| Formula | Case | Theory | Remark | ¹⁷O NMR quadrupolar coupling parameter C_Q [MHz] |
|---|---|---|---|---|
| amorphous indium gallium zinc oxide with an atomic ratio of In:Ga:Zn = 1:2:1 | O atom (bonded to 2 Ga and 2 Zn; 3.15 Å from the defect) at an O vacancy holding one H (charge -1; as H on metal; the missing O was bonded to 1 In, 1 Ga and 1 Zn; nearest metals Ga at 1.6 Å, Zn at 1.7 Å, In at 2.5 Å, Zn at 3.2 Å and Ga at 3.2 Å) | HSE06 on r²SCAN geometries | such values missed their lab check; a learned potential made the glass; metals trap two of the electrons, and in HSE06 such forms are almost never as stable as charge +1 | 3.02 |
| amorphous In-Ga-O with In:Ga = 1:1 | O atom (bonded to 2 In and 1 Ga at 1.91 to 2.14 Å), pristine, quenched model 8 | HSE06 on r²SCAN geometries | such values missed their lab check; a learned potential made the glass | 6.00 |